Simulation summary

Within LDA, a neutral Si monovacancy (site 1 of 5) in trigonal SnSi₅C₆ (P3m1, trigonal) (48-atom cell) is found to have a total magnetic moment per cell of 0.000 Bohr magnetons and a highest spin moment of any atom of 0.000 Bohr magnetons.

Within SCC-DFTB (tight binding), a neutral vacancy in diamond cubic Si (Fd3̄m, cubic) (54-atom cell) is found to have a total magnetic moment per cell of 0.000 Bohr magnetons and a highest spin moment of any atom of 0.000 Bohr magnetons.

A neutral In monovacancy in rhombohedral ordered In₀.₅Al₁.₅O₃ (R3, rhombohedral) (40-atom cell) was studied in PBE, where its total magnetic moment per cell equals 3 Bohr magnetons and its highest spin moment of any atom equals 0.440 Bohr magnetons.

A neutral Se-on-Sb antisite in a sheet of Sb2Se3 (35-atom cell) was studied in revPBE+D3(BJ) (remark: doubtful), where its total magnetic moment per cell equals 0.500 Bohr magnetons and its highest spin moment of any atom equals 0.139 Bohr magnetons.

A neutral Cl monovacancy (6-fold site) in Suzuki-type MgLi₆Cl₈ (Fm3̄m, cubic) (30-atom cell) was studied in PBE, where its total magnetic moment per cell equals 1 Bohr magnetons and its highest spin moment of any atom equals 0.226 Bohr magnetons.

A Bi atom occupying a Nb lattice site (site 1 of 2) in hexagonal ordered Ta₀.₅Nb₀.₅N (P6̄m2, hexagonal) (1 in 12) was studied in TPSS (remark: doubtful), where its total magnetic moment per cell equals 0.195 Bohr magnetons and its highest spin moment of any atom equals 0.038 Bohr magnetons.

Within PBEsol, Pb substituting for Ti in a sheet of TiBr3 (1 in 8) (remark: doubtful) is found to have a total magnetic moment per cell of 6 Bohr magnetons.

Within PBEsol, a neutral Si monovacancy (site 1 of 11) in monoclinic GeSi₁₁ (Cm, monoclinic) (36-atom cell) (remark: doubtful) is found to have a total magnetic moment per cell of 0.500 Bohr magnetons and a highest spin moment of any atom of 0.093 Bohr magnetons.

Within PBE+D4, a neutral K-on-In antisite in KInTe2 (I4/mcm) (32-atom cell) (remark: doubtful: the moment doesn't fit the electron count, so bands are partly filled on this k-mesh) is found to have a total magnetic moment per cell of 1.727 Bohr magnetons and a highest spin moment of any atom of 0.136 Bohr magnetons.

Within optB86b-vdW, a neutral K monovacancy (8-fold site) in orthorhombic K₂PO₃F (Pnma, orthorhombic) (28-atom cell) is found to have a total magnetic moment per cell of 0.999 Bohr magnetons and a highest spin moment of any atom of 0.124 Bohr magnetons.

Within r2SCAN+rVV10, Cd substituting for Li in alpha-LiAlO2 (R-3m) (1 in 16) is found to have a total magnetic moment per cell of 1 Bohr magnetons and a highest spin moment of any atom of 0.294 Bohr magnetons.

Within SCAN, N substituting for O (6-fold site) in Sr2HfTiO6 (I4/m) (16.7% N) is found to have a total magnetic moment per cell of 1 Bohr magnetons and a highest spin moment of any atom of 0.563 Bohr magnetons.

Neutral Na on the Lu site in cubic LuCaNa₃Se₄ (P4̄3m, cubic) (36-atom cell) was studied in PBEsol, where its total magnetic moment per cell equals 2 Bohr magnetons and its highest spin moment of any atom equals 0.133 Bohr magnetons.

Within PBE, a Zn atom occupying an Al lattice site in B3 AlP (1 in 27) (remark: doubtful) is found to have a total magnetic moment per cell of 0.189 Bohr magnetons and a highest spin moment of any atom of 0.012 Bohr magnetons.

Within PBEsol, a Sb atom occupying a Zn lattice site in trigonal ZnMg₂O₃ (P3̄m1, trigonal) (1 in 6) (remark: doubtful) is found to have a total magnetic moment per cell of 0.124 Bohr magnetons and a highest spin moment of any atom of 0.008 Bohr magnetons.

Within PBEsol, a N atom occupying an O lattice site in rhombohedral ZrLi₈O₆ (R3̄, rhombohedral) (8.33% N) is found to have a total magnetic moment per cell of 0.999 Bohr magnetons and a highest spin moment of any atom of 0.502 Bohr magnetons.